According to r2SCAN meta-GGA, Ba$_{2}$Cu$_{2}$ZrS$_{5}$ [C2/m, No. 12] has a theoretical band-gap energy of 0.33 eV.